Simulation summary

We ran HSE06 on Ta replacing Hf next to H in an interstitial position in monoclinic HfO₂ (charge -1, spin 1/2, about C1 symmetry, nucleus: O with 2 Hf at 2.02 to 2.12 Å and 1 Ta at 2.07 Å, 2.07 Å from the atom with the most spin) and found that its oxygen-17 hyperfine interaction tensor eigenvalue closest to zero is -1.51 MHz, its intermediate-magnitude principal value of the ¹⁷O hyperfine tensor is 7.80 MHz, its principal component of A(¹⁷O) with the largest absolute value is 9.03 MHz and its A_iso^core(¹⁷O) is 0.75 MHz.

When B replacing Si next to Li in an interstitial position in alpha-quartz SiO₂ (charge -1, spin 1/2, about C1 symmetry, nucleus: Si with 4 O at 1.66 to 1.75 Å and 1 Li at 2.60 Å, with the most spin) is calculated with PBEsol on HSE06 geometries (remark: this charge is never the stable one), the Voronoi atomic spin population ρ is 0.368 electrons.